Calculated properties

As2SSe2 (R-3m), -1.5% biaxial strain in the (0001) plane
functional: rev-vdW-DF2
(0001) out-of-plane strain: 1.541 %

Cu3Au-type Ir3Ta, under an applied pressure of 8 GPa
functional: HISS
theoretical band-gap energy: 0.00 eV